Crystal; Space group; Case; Theory; Surface energy [J/m2]; observed
wurtzite magnesia; P63mc; (11-20) slab, thickness t = 13.2 Å; PET-OMat-S (machine-learned potential); 1.35; MgO (Fm-3m): surface energy = 1.2 J/m² (single crystal, solid-vapour)